single Co adatom on Mo(110) with 0.25 ML Sb substituted into the top layer / r²SCAN+rVV10 (remark: functionals disagree on its spin; the added element's arrangement is assumed) / d_min(adatom–Mo) at the saddle point of the lowest-energy hopping path: 2.35 angstrom / height above the topmost atom of the clean surface at the saddle point of the lowest-barrier hop: 1.63 angstrom / QTAIM (Bader) charge at the saddle point of the lowest-barrier hop: 0.00 e / abs(μ_spin) on the adatom (Hirshfeld, easiest-hop saddle): 2.07 Bohr magnetons